LAK on r2SCAN geometries gives an O atom (bonded to 2 Ga and 1 Zn; 2.94 Å from the defect) at an O vacancy holding one H (charge +1; as H on metal; the missing O was bonded to 1 In and 3 Ga; nearest metals Ga at 2.0 Å, Ga at 2.3 Å, Ga at 2.4 Å, In at 2.5 Å and Ga at 3.7 Å) in InGaZnO₄ in the amorphous phase (remark: such values missed their lab check; a learned potential made the glass) a ¹⁷O quadrupolar coupling constant C_Q of 4.92 MHz.